Computed values

With r2SCAN+SOC, we obtain for orthorhombic LaPtGa2Al (100) (space group Imm2) (slab thickness = 12.8 Å) a DOS within ~0.2 eV of EF of 0.532 states/eV per atom.
Calculations on monoclinic PdCo3SiGe3 (space group Cm) with GAM (remark: doubtful: it includes the strain energy of another functional's geometry) yield an enthalpy of formation of -0.1 eV/atom.
Calculations on cubic MnCoPtAl (110) (space group F-43m) (slab thickness = 6.3 Å) with LDA (VWN) yield a DOS within ~0.2 eV of EF of 0.833 states/eV per atom and a largest atomic spin magnetic moment of 3.566 μB.
With PBEsol, we obtain for rhombohedral Zr2GaN (11-20) (space group R3m) (slab thickness = 8.1 Å) a DOS within ~0.2 eV of EF of 0.640 states/eV per atom.
Calculations on the point defect V_N[0] (site 3 of 4) in orthorhombic ordered In0.75Al0.25N (space group Pmn2_1) (32-atom cell, μi = μi(pure element)) with PET-OMat-S (machine-learned potential) yield a defect formation enthalpy ΔHf of 1.0 eV.
With PBEsol, we obtain for monoclinic Sr2O5I (100) (space group C2) (slab thickness = 9.1 Å) a DOS within ~0.2 eV of EF of 0.524 states/eV per atom.
Calculations on orthorhombic BaNiSi (001) (space group Cmce) (slab thickness = 3.8 Å) with r2SCAN+rVV10 yield a surface formation energy of 1.2 J/m^2.
Calculations on monoclinic InAl2NAs2 (010) (space group Cm) (slab thickness = 3.7 Å) with PBEsol yield an electron affinity (EA) of 4.0 eV.
With mTASK, we obtain for trigonal ZnSnWO6 (space group P-31c) (remark: doubtful) a harmonic average of the effective mass of holes over crystal directions of 2.789 mₑ.
With mBEEF, we obtain for the point defect Be_Cu in cubic Cu3AsS4 (space group P-43m) (1 out of 12) an energy of substitution of -1.2 eV.
Calculations on tetragonal Nb3In (110) (space group P4/mmm) (slab thickness = 12.0 Å) with HSE12s yield a calculated VBM–CBM gap of 0.0 eV. Experiment gives bulk Nb3In (Pm-3n) a band gap of 0 eV (a metal, no gap).
Calculations on calcite LuBO3 with r²SCAN yield a mean high-frequency relative permittivity of 3.263, a zero-frequency electronic refractive index (directional average) of 1.806 and a refractive index difference ne − no of -0.080.
With r2SCAN+D3(BJ), we obtain for the point defect Ag_Sn[0] in hexagonal Nb4AgSnC2 (space group P-6m2) (32-atom simulation cell) a DOS within ~0.4 eV of EF of 0.473 states/eV per atom.
With PET-OMat-S (machine-learned potential), we obtain for the point defect Na_Ca in tetragonal CaCuPtGe2 (space group I-4m2) (1 out of 5) an energy of substitution of 1.5 eV.
With MACE-MPA-0 (machine-learned potential), we obtain for Si substituting for Sb in zinc-blende GaSb (space group F-43m) (1 in 16) an energy of substitution of 0.6 eV.
Calculations on a film with its surfaces parallel to the (10-10) planes of La2PdAl6 (thickness: approx. 10 Å, indexing: ordered cell, substitution: In for outermost Al) with PBEsol yield a DOS within ~0.2 eV of EF of 0.488 states/eV per atom.